Simulation summary

orthorhombic Ca7Ga3N2 (Cmmm)
functional: r²SCAN
ρ × λ (worst axis): 41.9 ×10⁻¹⁶ Ω m²

hexagonal LaPdAs (P6_3/mmc)
functional: r²SCAN
ρ × λ (worst axis): 426 ×10⁻¹⁶ Ω m²

rhombohedral CaRhIr2Ga4 (R-3m)
functional: r²SCAN
ρ × λ (worst axis): 46.2 ×10⁻¹⁶ Ω m²

trigonal Sc2Mg3Ag4 (P-3m1)
functional: r²SCAN
ρ × λ (worst axis): 14.5 ×10⁻¹⁶ Ω m²

tetragonal SrLaB12 (P4/mmm)
functional: r²SCAN
ρ × λ (worst axis): 33.0 ×10⁻¹⁶ Ω m²

orthorhombic SrAu2Sn (Pnma)
functional: r²SCAN
ρ × λ (worst axis): 36.8 ×10⁻¹⁶ Ω m²

monoclinic Y2Ag2Al3 (C2/m)
functional: r²SCAN
ρ × λ (worst axis): 30.1 ×10⁻¹⁶ Ω m²

rhombohedral FeCo6 (R-3)
functional: r²SCAN
ρ × λ (worst axis): 6.65 ×10⁻¹⁶ Ω m²
current spin polarisation P: 52 %